DFT-PBEsol predicts that Y₄PtGa₃ (Imm2) has a calculated band gap Eg of 0.00 eV. DFT (r2SCAN) predicts that Co7GeSi6 (P4/mmm) has a calculated band gap Eg of 0.00 eV.